Simulation summary

Calculations on ordered AuI1.5Br0.5 [P-1] with optB86b-vdW yield a volumetric mass density of 7.21 g/cm^3 and an E_compound − E_competing phases of 33 meV/atom.